DFT results

Task: estimate the r2SCAN result for Na3HoCl6 in P21/c.
Answer: largest local magnetic moment (spin contribution) 3.874 Bohr magnetons

Q: What does r²SCAN-L give for PtFeO₃ in Cmmm, #65?
A: The largest local magnetic moment (spin contribution) is 3.683 Bohr magnetons.

Q: What does HISS give for RuBaTeO₆ in P312, #149?
A: The largest local magnetic moment (spin contribution) is 1.386 Bohr magnetons.

Q: What does r²SCAN+D3(BJ) give for a neutral H monovacancy (V(H)) (site 4 of 4) in AgCN₄H₄ in P-1, #2 (40-atom simulation cell) (remark: doubtful: differences from other cells or methods may come from unequal k-meshes, smearings or other settings)?
A: The largest local magnetic moment (spin contribution) is 0.203 Bohr magnetons.

Task: estimate the HISS result for Ir₅CrSc₂B₂ in P4/mbm, #127.
Answer: largest local magnetic moment (spin contribution) 3.039 Bohr magnetons

Q: What does HISS give for a freestanding sheet of MnTi₂Te₆?
A: The largest local magnetic moment (spin contribution) is 3.960 Bohr magnetons.

Q: What does rVV10+U give for a freestanding sheet of NpSeO₅ in P2₁/m, #11 (2L)?
A: The largest local magnetic moment (spin contribution) is 0.792 Bohr magnetons.

Q: What does PBEsol give for a Ru-on-Nb substitution (Ru(Nb)) in NbGdO₄ in C2/c, #15 (1 out of 4)?
A: The largest local magnetic moment (spin contribution) is 6.873 Bohr magnetons.

Q: What does r2SCAN give for MnCa₂SbO₆ in C2/m, #12 (remark: not the ground state)?
A: The largest local magnetic moment (spin contribution) is 3.434 Bohr magnetons.

Task: estimate the GAM result for Ra2YOsO6 in I4/mmm (remark: not the ground state).
Answer: largest local magnetic moment (spin contribution) 2.006 Bohr magnetons

Task: estimate the PBEsol result for Co substituting for Al in chalcopyrite AgAlSe2 in I-42d (25% Co).
Answer: largest local magnetic moment (spin contribution) 1.651 Bohr magnetons

Q: What does HSE06 give for HfNbNi2Si4 in P4mm (remark: doubtful)?
A: The largest local magnetic moment (spin contribution) is 0.588 Bohr magnetons.

Task: estimate the r²SCAN+rVV10 result for the Co₃CsO₆ (100) surface in C2/m, #12 (film thickness 9.4 Å).
Answer: largest local magnetic moment (spin contribution) 0.648 Bohr magnetons

Task: estimate the TM result for Gd2SCl4 in C2/c.
Answer: largest local magnetic moment (spin contribution) 6.758 Bohr magnetons

Task: estimate the HSE06 result for a freestanding sheet of CoO₂.
Answer: largest local magnetic moment (spin contribution) 1.086 Bohr magnetons

Q: What does OFR2 give for Fe₃NbLi₄O₁₂ in P2, #3 (remark: not the ground state)?
A: The largest local magnetic moment (spin contribution) is 2.182 Bohr magnetons.